| crystal | space group | method | result |
|---|---|---|---|
| V4Cr5 | C2/m, monoclinic | r2SCAN | crystallographic density Dx 7.111 g/cm3; average nearest-neighbor distance 2.454 Å; a 8.841 Å; unit-cell edge length b 4.025 Å; c lattice constant 7.494 Å; interaxial angle β in the conventional cell 125.7 deg |
| Ta3NbPt4Si4 | Pm, monoclinic | r2SCAN | crystallographic density Dx 13.98 g/cm3; average nearest-neighbor distance 2.475 Å; a 6.446 Å; unit-cell edge length b 3.809 Å; c lattice constant 7.395 Å; interaxial angle β in the conventional cell 90.01 deg |
| Mg3Zn3Se5O | R32, rhombohedral | r2SCAN | crystallographic density Dx 4.363 g/cm3; average nearest-neighbor distance 2.344 Å; a 7.296 Å; c lattice constant 16.84 Å; mean interatomic distance between oxygen and its 5 nearest neighbouring atoms 2.226 Å; mean interatomic distance between selenium and its 5 nearest neighbouring atoms 2.678 Å |
| Ba8Ir4AlGa3 | R3m, rhombohedral | r2SCAN | crystallographic density Dx 5.815 g/cm3; average nearest-neighbor distance 2.935 Å; a 8.815 Å; c lattice constant 26.78 Å; mean interatomic distance between aluminum and its 3 nearest neighbouring atoms 2.522 Å; mean interatomic distance between gallium and its 3 nearest neighbouring atoms 2.552 Å |